Computed values

r2SCAN meta-GGA gives Sc5O5N (space group C2/m) an average volume per atom of 11.6 Å³ per atom.

r2SCAN meta-GGA predicts that Sc6RuZn5 (space group Cmmm) has an average volume per atom of 18.1 Å³ per atom.